First-principles data

Ti(CH2)(CH3) adsorbed on Si-terminated C49-TiSi2(021) (axes a < c < b); rev-vdW-DF2; shortest bond from adsorbate Ti to surface Si: 2.44 Å; shortest bond from adsorbate Ti to surface Ti: 3.09 Å; shortest bond from adsorbate C to surface Si: 1.88 Å; shortest bond from adsorbate C to surface Ti: 2.40 Å; longest Ti-C bond length within the adsorbate: 2.13 Å; longest C-H bond length within the adsorbate: 1.16 Å
Ga₀.₇₅Sc₀.₂₅N (wurtzite), Gd content 16.7% of cation sites, cell and ions relaxed to zero stress, single Ga₂₈Sc₁₂Gd₈N₄₈ SQS cell; HSE06 (remark: this method missed its lab check; 4f levels left out); theoretical band gap (counting any defect levels): 3.30 eV
nickel (111) substrate carrying an adsorbed layer of atomic chlorine, surface cell area 0.85 nm²; rev-vdW-DF2 (remark: lies above a mixture of thinner and denser layers in rev-vdW-DF2); work function (11.8 per nm²): 6.07 eV; mean Bader charge per adsorbate (11.8 per nm²): -0.36 e
underdense amorphous InGaZnO₄ of density 4.75 g/cm³, Zn atom (neighbours O at 1.87, 1.95 and 1.97 Å; nearest metal In at 2.98 Å; 2.03 Å from the defect) at an O vacancy (charge +1; the missing O was bonded to 1 In, 1 Ga and 1 Zn; nearest metals In at 1.8 Å, Zn at 2.0 Å, Ga at 2.8 Å, In at 3.6 Å and Zn at 4.0 Å); LAK on r2SCAN geometries (remark: a learned potential made the glass; this form is never the stable one in HSE06); net s spin on the atom (in its PAW sphere): 0.005 electrons; net p spin on the atom (in its PAW sphere): 0.023 electrons; net d spin on the atom (in its PAW sphere): 0.018 electrons
otherwise clean Si(001)-2×1 under +3.0% in-plane strain, reaction GeH3* → GeH2* + H* (decomposition of an adsorbed fragment; the group's H moves to a surface Si atom that is two bonds from its site, and its Ge atom bonds to a surface Si atom that is bonded to its site) at the two atoms of one dimer (Si-GeH3 and Si-H), 2.51 nm² surface cell; rev-vdW-DF2//r2SCAN+rVV10 (remark: not checked against measurements; a bare dimer is flat rather than buckled in some state; on this stretched face a flat dimer may be lower); reaction energy (to the product, at the best site found): -0.85 eV
cubic-derived (Fm-3m) HfO₂ (100) film with 2 layers of metal ions and vacuum on both sides, adsorbate-free, no symmetry breaking allowed; one-shot HSE06 on r2SCAN+rVV10 orbitals and geometries (remark: not checked against measurements; keeps its phase only while its symmetry is held; the k-mesh can miss a band edge); ionisation energy (mean of both faces): 8.10 eV; electron affinity (mean of both faces): 5.80 eV; theoretical band gap (counting any surface states): 2.31 eV
adsorbed Ir 3-mer on O-modified Ru(0001) (2×2 adlayer, θ = 1/4, hcp threefold sites), putative ground state, reactive adsorption included; r2SCAN+rVV10 (remark: it reacts with the surface, and a lower structure may well be missing; the slab's magnetism may be an artefact); shortest Ir-Ir distance within the cluster: 2.45 Å; shortest distance to a surface O atom: 1.91 Å; net Bader charge on the cluster: 0.18 e; net Hirshfeld spin moment on the cluster: 0.0 μB; adhesion energy against the free cluster frozen in this shape (positive if bound): 11.50 eV
the reaction Rh(CH2CHCH)* → Rh* + CH2CHCH* on Rh(111); rev-vdW-DF2 (remark: this method puts whole depositions too far uphill); reaction energy (each species adsorbed separately): 0.42 eV
gas-phase reaction MoCpMe(CO)3 + H2 → MoHMe(CO)3 + CpH; CCSD(T)//PBE0-D3(BJ) (remark: not checked against measurements); reaction enthalpy at 298 K: 265.5 kJ/mol
tellurantimony (Sb₂Te₃), Ti_Sb, each chemical potential set to the energy per atom of the pure element; rev-vdW-DF2 with HSE06 band edges (remark: an unsure finite-size correction; not checked against measurements); formation energy with Fermi level in mid gap: -1.16 eV; most stable charge with Fermi level in mid gap: 1 e
polar orthorhombic (Pca21) Hf0.5Zr0.5O2 with Y on 6.25% of the cation sites, Ti on 3.12% of the cation sites and compensating vacancies on 1.56% of the O sites, stress-free, one quasi-random Zr15Hf14Y2TiO63 cell, lowest unconstrained path found for polarization reversal in 32 formula units; LDA (remark: not checked against measurements); switching barrier: 20.9 meV per formula unit
an isolated pair of neutral O and V atoms, lowest electronic state found, head-on collision, by centre-of-mass energy; scalar-relativistic PBE0 (remark: not checked against measurements); distance of closest approach (at 1000 eV): 0.3651 Å; distance of closest approach (at 3000 eV): 0.2257 Å
low-k organosilicate glass (SiCOH) with a 2:3 CH3:Si ratio (Si₂₇C₁₈O₄₅H₅₄ supercell), reaction Si-O + HF → Si-F + H-O of one molecule with one Si-O bond, one bond selected for low ETS, r = 1.63 Å, θ(Si–O–Si) = 134°, nearest neighbors of attacked Si: 3 O and 1 C, of leaving O: 2 Si; PBE0-D3(BJ) on r2SCAN+rVV10 geometries (remark: the glass is a bond-switching model); theoretical gap of the cell at Γ (before the molecule comes): 7.88 eV; theoretical gap of the cell at Γ (with the molecule beside it, before it reacts): 7.84 eV; theoretical gap of the cell at Γ (in the product): 7.95 eV
the gas-phase reaction V(OtBu)4 + H2O → V(OH)(OtBu)3 + tBuOH; ωB97M(2)//PBE0-D3(BJ) (remark: not checked against measurements); reaction enthalpy at 298 K: 26.2 kJ/mol
AlN (wurtzite), Sc content 41.7% of cation sites, (0001) film, εxx = εyy = +2%, single SQS cell (Al₂₈Sc₂₀N₄₈); r2SCAN (remark: not checked against measurements); static permittivity perpendicular to c (at fixed strain): 10.11; static permittivity along c (at fixed strain): 17.07
a-SiO₂ functionalized with OH at 4.1 groups/nm², Si atom (in a molecule with no bond to the surface; bonded to N and 3 C) of intact adsorbed SiMe3(NEt2), surface coverage 0.69 nm⁻²; r2SCAN ΔSCF on r2SCAN+rVV10 geometries (remark: not checked against measurements; one small patch, and a learned potential made the glass; the surface is metastable, as it has a lower form; at best metastable, as a reacted form is lower); core-level Si 2p3/2 binding-energy shift (relative to Si bonded to N and 3 C in gaseous SiMe3(NEt2)): 0.31 eV; initial-state part of the Si 2p3/2 shift (relative to Si bonded to N and 3 C in gaseous SiMe3(NEt2)): 0.93 eV; final-state (screening) part of the Si 2p3/2 shift (relative to Si bonded to N and 3 C in gaseous SiMe3(NEt2)): -0.62 eV
isolated neutral Si–Ge atom pair, for the lowest-energy unrestricted determinant found; scalar-relativistic r2SCAN; expectation value of S² (1.8 Å apart): 2.01; expectation value of S² (2 Å apart): 2.01
W(110) with 5.3 Cl per nm² on its terrace, etch step *WCl3 + *Cl → WCl4(g) (the W is an adatom, and takes Cl from the terrace), 1.13 nm² cell; r2SCAN+rVV10; W-Cl distance at the transition state (a bond that the reaction forms): 2.73 Å; W-Cl distance at the transition state (a bond that the reaction breaks, shorter of two): 2.69 Å; W-Cl distance at the transition state (a bond that the reaction breaks, longer of two): 3.30 Å; lower bound on the transition state's imaginary frequency: 86 cm-1
Cs adatom on freestanding h-BN monolayer with one B vacancy and 3 O substituents on its rim, transition state for permeation through the layer; r2SCAN+rVV10; distance from the sheet's mid-plane: 0.01 Å; Bader charge of Cs: 0.83 e; Hirshfeld moment of Cs: 0.04 μB; net spin moment: 1 μB; shortest Cs-O distance: 2.60 Å; shortest Cs-N distance: 2.61 Å
unsupported (111) nanosheet comprising 2 cationic layers of orthorhombic Pca21-Hf₀.₅Zr₀.₅O₂, polar axis [001], Hf planes alternating with Zr planes, O → 2 F substitution at a coverage of 4 per 45 Å² on each surface; r2SCAN on r2SCAN+rVV10 geometries (remark: not checked against measurements); energy of the crystal that it was cut from relative to the bulk monoclinic (P21/c) phase: 54.6 meV per cation
Si₄₄N₆₂H₂₆ model of a-SiN:H with 20% hydrogen content, one Xe atom, static, min.-energy site, 1 cell, d(center–nearest atom) = 2.87 Å in pristine glass, min. contact d(Xe···H) = 2.88 Å; r2SCAN+rVV10 (remark: the glass is a bond-switching model); Bader charge of Xe: 0.03 e; largest displacement of an atom of the glass: 0.05 Å; strain energy of the glass: 0.00 eV
Ru at the Σ9 symmetric tilt boundary with GB plane (114) and tilt axis [11̄0] in bcc Mo, 1 solute atom per 0.84 nm²; RPBE (remark: only its sign in r2SCAN was checked against measurements); Rice-Wang change in the work of separation per solute atom (negative if embrittling) (solute at its most stable site on either fracture surface): 0.09 eV
amorphous Si₃N₄, surface groups: 4.3 NH₂/nm² + 4.3 NH/nm², reaction N-H* + HfCp(OMe)3 → N-Hf(C5H5)(OMe)2* + MeOH (HfCp(OMe)3 = (cyclopentadienyl)trimethoxohafnium), 1.16 nm² supercell; ωB97M-V//r2SCAN+rVV10 (remark: r2SCAN+rVV10 missed its lab check on barriers; its edge-sharing tetrahedra may be unusually reactive; one patch of a glass that a learned potential made; the slab has a lower form); activation barrier (from the adsorbed state): 0.85 eV; transition-state energy (relative to the separated reactants): -0.61 eV
isolated neutral Sc–Zn atom pair, lowest state found, E(AB) − E(A) − E(B); scalar-relativistic LDA (remark: not checked against measurements); interaction energy (1.1 Å apart): 54.34 eV; interaction energy (1.2 Å apart): 35.36 eV; interaction energy (1.3 Å apart): 23.27 eV; interaction energy (1.4 Å apart): 15.52 eV; interaction energy (1.5 Å apart): 10.40 eV; interaction energy (1.6 Å apart): 6.938 eV